With DFT-r2SCAN, we obtain for TiRhZn6 (P-6m2) a volume-normalised absorption cross-section of a small spherical particle in water over 400–700 nm of 9.8 μm²/μm³ and a volume-normalised absorption cross-section of a small spherical particle in water over 700–1350 nm of 4.8 μm²/μm³.

Calculations on Sc6IrSe2 (P-62m) with DFT-r2SCAN yield a volume-normalised absorption cross-section of a small spherical particle in water over 400–700 nm of 21 μm²/μm³ and a volume-normalised absorption cross-section of a small spherical particle in water over 700–1350 nm of 5.0 μm²/μm³.

Calculations on ZrCuZn11 (C2/m) with DFT-r2SCAN yield a volume-normalised absorption cross-section of a small spherical particle in water over 400–700 nm of 10 μm²/μm³ and a volume-normalised absorption cross-section of a small spherical particle in water over 700–1350 nm of 4.7 μm²/μm³.

Calculations on MgAgGa3 (P21/m) with DFT-r2SCAN yield a volume-normalised absorption cross-section of a small spherical particle in water over 400–700 nm of 7.5 μm²/μm³ and a volume-normalised absorption cross-section of a small spherical particle in water over 700–1350 nm of 2.4 μm²/μm³.

With DFT-r2SCAN, we obtain for Hf3Pd5 (P4/mmm) a volume-normalised absorption cross-section of a small spherical particle in water over 400–700 nm of 13 μm²/μm³ and a volume-normalised absorption cross-section of a small spherical particle in water over 700–1350 nm of 9.8 μm²/μm³.

Calculations on Sr2Pd4Ge3Sb (P-4m2) with DFT-r2SCAN yield a volume-normalised absorption cross-section of a small spherical particle in water over 400–700 nm of 34 μm²/μm³ and a volume-normalised absorption cross-section of a small spherical particle in water over 700–1350 nm of 4.4 μm²/μm³.

With DFT-r2SCAN, we obtain for La2Rh3GaGe4 (P-4m2) a volume-normalised absorption cross-section of a small spherical particle in water over 400–700 nm of 19 μm²/μm³ and a volume-normalised absorption cross-section of a small spherical particle in water over 700–1350 nm of 6.1 μm²/μm³.

With DFT-r2SCAN, we obtain for Zr5SiSb2 (I4/mcm) a volume-normalised absorption cross-section of a small spherical particle in water over 400–700 nm of 15 μm²/μm³ and a volume-normalised absorption cross-section of a small spherical particle in water over 700–1350 nm of 6.5 μm²/μm³.

Calculations on BaNi2In (Pmma) with DFT-r2SCAN yield a volume-normalised absorption cross-section of a small spherical particle in water over 400–700 nm of 23 μm²/μm³ and a volume-normalised absorption cross-section of a small spherical particle in water over 700–1350 nm of 7.0 μm²/μm³.

With DFT-r2SCAN, we obtain for Cs4TlPb3F12 (Im-3m) a volume-normalised absorption cross-section of a small spherical particle in water over 400–700 nm of 0.94 μm²/μm³ and a volume-normalised absorption cross-section of a small spherical particle in water over 700–1350 nm of 6.2 μm²/μm³.

With r2SCAN+rVV10, we obtain for TaS2 (R-3m) a volume-normalised absorption cross-section of a small spherical particle in water over 400–700 nm of 26 μm²/μm³ and a volume-normalised absorption cross-section of a small spherical particle in water over 700–1350 nm of 7.4 μm²/μm³.

With DFT-r2SCAN, we obtain for Sc3Cu8In (P3m1) a volume-normalised absorption cross-section of a small spherical particle in water over 400–700 nm of 19 μm²/μm³ and a volume-normalised absorption cross-section of a small spherical particle in water over 700–1350 nm of 4.6 μm²/μm³.

With DFT-r2SCAN, we obtain for Sr2Y2Sn2O (I4/mmm) a volume-normalised absorption cross-section of a small spherical particle in water over 400–700 nm of 17 μm²/μm³ and a volume-normalised absorption cross-section of a small spherical particle in water over 700–1350 nm of 5.7 μm²/μm³.

With DFT-r2SCAN, we obtain for Ti2P (I4/mmm) a volume-normalised absorption cross-section of a small spherical particle in water over 400–700 nm of 18 μm²/μm³ and a volume-normalised absorption cross-section of a small spherical particle in water over 700–1350 nm of 4.6 μm²/μm³.

Calculations on Nb2Ni3Ru3 (Pmmm) with DFT-r2SCAN yield a volume-normalised absorption cross-section of a small spherical particle in water over 400–700 nm of 7.6 μm²/μm³ and a volume-normalised absorption cross-section of a small spherical particle in water over 700–1350 nm of 2.7 μm²/μm³.

With DFT-r2SCAN, we obtain for Sc3CS2 (Immm) a volume-normalised absorption cross-section of a small spherical particle in water over 400–700 nm of 11 μm²/μm³ and a volume-normalised absorption cross-section of a small spherical particle in water over 700–1350 nm of 17 μm²/μm³.

Calculations on AgSbTe (C2/m) with r2SCAN+rVV10 yield a volume-normalised absorption cross-section of a small spherical particle in water over 400–700 nm of 9.1 μm²/μm³ and a volume-normalised absorption cross-section of a small spherical particle in water over 700–1350 nm of 3.5 μm²/μm³.

With DFT-r2SCAN, we obtain for TiPd4Cu (C2/m) a volume-normalised absorption cross-section of a small spherical particle in water over 400–700 nm of 9.2 μm²/μm³ and a volume-normalised absorption cross-section of a small spherical particle in water over 700–1350 nm of 3.7 μm²/μm³.

With DFT-r2SCAN, we obtain for KSn2 (P63/mmc) a volume-normalised absorption cross-section of a small spherical particle in water over 400–700 nm of 23 μm²/μm³ and a volume-normalised absorption cross-section of a small spherical particle in water over 700–1350 nm of 3.8 μm²/μm³.

Calculations on LaPt2Ga3 (Cmcm) with DFT-r2SCAN yield a volume-normalised absorption cross-section of a small spherical particle in water over 400–700 nm of 16 μm²/μm³ and a volume-normalised absorption cross-section of a small spherical particle in water over 700–1350 nm of 4.7 μm²/μm³.

With DFT-r2SCAN, we obtain for Ti3CP (Cmcm) a volume-normalised absorption cross-section of a small spherical particle in water over 400–700 nm of 15 μm²/μm³ and a volume-normalised absorption cross-section of a small spherical particle in water over 700–1350 nm of 4.9 μm²/μm³.

Calculations on AgCuSe (C2/m) with DFT-r2SCAN yield a volume-normalised absorption cross-section of a small spherical particle in water over 400–700 nm of 9.3 μm²/μm³ and a volume-normalised absorption cross-section of a small spherical particle in water over 700–1350 nm of 2.7 μm²/μm³.

Calculations on Y2IrAl (P21/m) with DFT-r2SCAN yield a volume-normalised absorption cross-section of a small spherical particle in water over 400–700 nm of 22 μm²/μm³ and a volume-normalised absorption cross-section of a small spherical particle in water over 700–1350 nm of 5.3 μm²/μm³.

With DFT-r2SCAN, we obtain for ThCoBN (P4/nmm) a volume-normalised absorption cross-section of a small spherical particle in water over 400–700 nm of 16 μm²/μm³ and a volume-normalised absorption cross-section of a small spherical particle in water over 700–1350 nm of 8.5 μm²/μm³.

Calculations on La6RhIr (P-31c) with DFT-r2SCAN yield a volume-normalised absorption cross-section of a small spherical particle in water over 400–700 nm of 22 μm²/μm³ and a volume-normalised absorption cross-section of a small spherical particle in water over 700–1350 nm of 5.2 μm²/μm³.

With DFT-r2SCAN, we obtain for Sc2HfZn3 (P4/mmm) a volume-normalised absorption cross-section of a small spherical particle in water over 400–700 nm of 16 μm²/μm³ and a volume-normalised absorption cross-section of a small spherical particle in water over 700–1350 nm of 5.1 μm²/μm³.

With r2SCAN+rVV10, we obtain for NiPtTe4 (P2/m) a volume-normalised absorption cross-section of a small spherical particle in water over 400–700 nm of 17 μm²/μm³ and a volume-normalised absorption cross-section of a small spherical particle in water over 700–1350 nm of 4.0 μm²/μm³.

With DFT-r2SCAN, we obtain for Ca2Au3Al2 (Cmcm) a volume-normalised absorption cross-section of a small spherical particle in water over 400–700 nm of 24 μm²/μm³ and a volume-normalised absorption cross-section of a small spherical particle in water over 700–1350 nm of 5.8 μm²/μm³.

Calculations on Mg4In2Bi (I-42d) with DFT-r2SCAN yield a volume-normalised absorption cross-section of a small spherical particle in water over 400–700 nm of 11 μm²/μm³ and a volume-normalised absorption cross-section of a small spherical particle in water over 700–1350 nm of 2.5 μm²/μm³.

Calculations on Ti4AlGe7 (I-4m2) with DFT-r2SCAN yield a volume-normalised absorption cross-section of a small spherical particle in water over 400–700 nm of 9.1 μm²/μm³ and a volume-normalised absorption cross-section of a small spherical particle in water over 700–1350 nm of 3.4 μm²/μm³.

With DFT-r2SCAN, we obtain for ScRh2In (Fm-3m) a volume-normalised absorption cross-section of a small spherical particle in water over 400–700 nm of 17 μm²/μm³ and a volume-normalised absorption cross-section of a small spherical particle in water over 700–1350 nm of 4.8 μm²/μm³.

With DFT-r2SCAN, we obtain for TiMo2Sn (Ama2) a volume-normalised absorption cross-section of a small spherical particle in water over 400–700 nm of 9.4 μm²/μm³ and a volume-normalised absorption cross-section of a small spherical particle in water over 700–1350 nm of 3.5 μm²/μm³.